Within DFT (r2SCAN), orthorhombic zinc tin nitride [Pna2$_1$] (species: N2) is found to have a mean ΔE for complete N$_2$ loss of 0.36 eV per molecule and a theoretical gravimetric N$_2$ release capacity of 13.2 %.